Calculated properties

Task: estimate the BEEF-vdW result for a neutral V vacancy in ScZnVO4 (space group Imma) (28-atom cell, from the pure elements) (remark: doubtful: it includes the strain energy of another functional's geometry).
Answer: defect formation enthalpy ΔHf 3.20 eV

Q: What does DFT (PBEsol) give for Sr4Sb2O (space group #107)?
A: The electron band mass is 0.20 m_e.

Task: estimate the hybrid DFT (HSE06) result for GaLa6Sb2 (10-10) (space group #189) (22.1 Å thin film).
Answer: near-Fermi-level density of states (DOS, window half-width ≈ 0.2 eV) 1.045 states/eV per atom

Task: estimate the DFT (PBEsol) result for TiHfN (space group #12).
Answer: near-Fermi-level density of states (DOS, window half-width ≈ 0.4 eV) 0.646 states/eV per atom

Task: estimate the DFT (r2SCAN) result for Ti6Sn2O (space group P-3m1).
Answer: calculated band gap 0.00 eV

Q: What does DFT (PBEsol) give for Al2GaAs2Sb (space group #44)?
A: The minimum optical phonon frequency ω_min at the Γ point (imaginary modes negative) is 65.41 cm-1.

Q: What does DFT (PBEsol) give for a neutral Zn vacancy defect (VZn) (site 2 of 4) in Zn7MgO8 (space group #5) (pure-element reservoirs, 32-atom supercell)?
A: The defect formation enthalpy ΔHf is 5.63 eV.

Task: estimate the WC result for Hf substituting for Ti in TiCo2Al2 (space group I4/mmm) (1 in 5).
Answer: net μ_spin per cell 12.98 μ_B and max. atomic spin moment ms 1.307 μ_B